First-principles data

At the r2SCAN on HSE06 geometries level, an interstitial vanadium atom in zincblende Si0.5Ge0.5 (space group #216) (an ordered alloy, charge +1, spin 2, about Td symmetry, nucleus: Si with 4 Ge at 2.40 Å, 6.06 Å from the atom with the most spin, mean of 12 alike) (remark: the ground state is unsure; a mean over unlike nuclei or directions; the isotropic part lacks core polarization) shows a Fermi-contact hyperfine coupling a for silicon-29 of -2.65 MHz and a ²⁹Si dipolar hyperfine coupling T (A∥ = a_iso + 2T) of -0.16 MHz.
According to r2SCAN ΔSCF on r2SCAN+rVV10 geometries, an N atom (in C11H24HfN3, which has no bond to the surface; bonded to 2 C and Hf; one of 2 alike) of reacted HfCp(NMe2)3 (turned into C11H24HfN3 (with H from the slab, with no bond to the surface)) on (0001) surface of ruthenium with every fcc hollow occupied by one hydrogen atom (adsorption density 0.99 nm⁻²) (remark: not checked against measurements; other products may be lower) has an initial-state part of the N 1s shift (relative to N bonded to 2 C and Hf in gaseous HfCp(NMe2)3, a mean over 3 such atoms, after adding the adsorbate-free surface's work function) of 2.76 eV.